Simulation summary

1. RuRh intermetallic (R$\bar{3}$m), (11$\bar{2}$0) surface, 8.1 Å thick: PW91 (remark: doubtful: it includes the strain energy of another functional's geometry) E$_{surf}$ 2.6 J/m^2